Mn$_6$Fe$_2$Co (P2$_1$/m) was studied in r2SCAN meta-GGA, where its modulus of rigidity (G) equals 67 GPa and its modulus of elasticity equals 164 GPa.

Tb$_2$CBr$_2$ (R$\bar{3}$m) was studied in r2SCAN+D4, where its modulus of rigidity (G) equals 21 GPa and its modulus of elasticity equals 54 GPa.

Within r2SCAN+rVV10, CuZn3InS5 (C2221) is found to have a modulus of rigidity (G) of 32 GPa and a modulus of elasticity of 84 GPa.

Within r2SCAN meta-GGA, ordered RhIn$_{0.5}$Ga$_{0.5}$ (P4/mmm) is found to have a modulus of rigidity (G) of 75 GPa and a modulus of elasticity of 198 GPa.

Within r2SCAN meta-GGA, Sr3Cd4Sn4 (Immm) is found to have a modulus of rigidity (G) of 24 GPa and a modulus of elasticity of 62 GPa.

Within DFT (PBEsol), WB$_4$ (P6$_3$/mmc) is found to have a modulus of rigidity (G) of 224 GPa and a modulus of elasticity of 540 GPa.

Within r2SCAN+U, Ba$_2$MnO$_4$ (I4/mmm) is found to have a modulus of rigidity (G) of 57 GPa and a modulus of elasticity of 145 GPa.

VCd$_{16}$Sn$_{15}$As$_{24}$P$_8$ (P1) was studied in r2SCAN+rVV10, where its modulus of rigidity (G) equals 26 GPa and its modulus of elasticity equals 68 GPa.